Calculated properties

At the ωB97M-V/SMD//B3LYP-D4 with no outer waters level, [Ga(C$_2$H$_3$N)(H$_2$O)$_5$]³⁺(aq) (octahedral, singlet, ligand bound by 1 N; ligand, in any protonation state: acetonitrile) shows a Ga–N(ligand) Wiberg bond index of 0.47, a WBI_min(Ga–OH2) of 0.39 and a highest Wiberg bond index (WBI) between Ga and a coordinated water molecule of 0.40.